At the HSE06@PBE level, GeSi<sub>2</sub>O<sub>6</sub> (No. 5) ((001)-plane biaxial strain: -1%) shows a calculated VBM–CBM gap of 6.72 eV. According to GGA-PBEsol, NaPF<sub>6</sub> (No. 225) has a Poisson's ratio (Hill) of 0.317, a polycrystalline longitudinal sound velocity of 3.888 km/s, a speed of sound (shear waves, polycrystal) of 2.011 km/s and a Debye temperature from elastic constants of 270.4 K. According to r²SCAN, ZrMo<sub>5</sub>N<sub>6</sub> (No. 12) ((001)-plane biaxial strain: -0.8%) has a V/N of 10.3 Å^3/atom. At the PBE+D3(BJ) level, Bi<sub>2</sub>InSbTe<sub>6</sub> (No. 160) ((0001)-plane biaxial strain: -2.4%) shows a V/N of 31.5 Å^3/atom. According to GGA-PBEsol, WMo (No. 67) has a length of lattice vector a of 3.141 Å, a cell length b of 4.448 Å, a c of 8.900 Å, a density of 14.95 g/cc, a mean NN distance of 2.717 Å and a shortest center-to-vertex distance in the W coordination polyhedron of 2.723 Å. According to GGA-PBEsol, Ag<sub>9</sub>In<sub>2</sub>Bi (No. 10) has a DOS within ~0.4 eV of E<sub>F</sub> of 0.278 states/eV per atom. According to MACE-MPA-0 (machine-learned potential), CaSrZr<sub>2</sub>O<sub>6</sub> (No. 25) has a shear modulus (VRH average) of 45.10 GPa, an E<sub>VRH</sub> of 120.2 GPa, a Poisson's ratio (Hill) of 0.333, a polycrystalline longitudinal sound velocity of 6.307 km/s, a speed of sound (shear waves, polycrystal) of 3.156 km/s and a Debye temperature from elastic constants of 428.4 K. According to PBEsol+SOC, Si<sub>2</sub>CGe (No. 25) ([100], [001] shear strain component = +2.25%) has a DOS within ~0.2 eV of E<sub>F</sub> of 0.143 states/eV per atom. At the WC level, TiTaAl2 (Pmmm) shows a DOS within ~0.2 eV of E<sub>F</sub> of 0.649 states/eV per atom and a mean magnitude of the group velocity on the Fermi surface of 4.108 10⁵ m/s. According to PET-OMat-S (machine-learned potential), a two-dimensional crystal of HfSeTe (biaxial strain ε<sub>∥</sub> = +3%) has a strain energy E<sub>s</sub> of 16.00 meV per atom and a mean in-plane stress (σ<sub>xx</sub> + σ<sub>yy</sub>)/2 (negative in compression) of 1.899 N/m. At the PET-MAD-S 1.6 (machine-learned potential) level, NbGe (No. 225) (remark: without LO-TO splitting) shows a maximum zone-center phonon frequency (no LO-TO splitting) of 247 cm-1. According to GGA-PBE, Ru5Pt (P-6m2) has a DOS within ~0.2 eV of E<sub>F</sub> of 0.964 states/eV per atom, a shear modulus (VRH average) of 154.4 GPa, an E<sub>VRH</sub> of 394.8 GPa, an elastic stiffness coefficient c<sub>11</sub> of 530.0 GPa, an elastic stiffness coefficient c<sub>12</sub> of 182.5 GPa and an elastic stiffness coefficient c<sub>13</sub> of 174.4 GPa. At the PET-OMat-S (machine-learned potential) level, WC-type NbN (biaxially strained by -2.4% in the (10-10) plane, cell otherwise fixed) shows a frequency of the lowest Γ-point optical mode (negative values denote imaginary frequencies) of 560.2 cm-1. According to MS2, Cd2SeTe (P-4m2) has a formation energy of -0.48 eV per atom. According to GGA-PBE, Mn<sub>6</sub>GaBi (No. 187) (uniaxially strained by -0.8% along [0001]) has a length of lattice vector a of 5.431 Å, a c of 4.240 Å, a density of 9.327 g/cc, a mean NN distance of 2.528 Å, a shortest center-to-vertex distance in the Mn coordination polyhedron of 2.379 Å and a longest Mn–neighbour distance in the first coordination sphere of 3.052 Å. According to r²SCAN, PtCo<sub>2</sub>Si<sub>3</sub> (No. 123) (remark: doubtful: it includes the strain energy of another functional's geometry) has a formation energy of -0.24 eV per atom.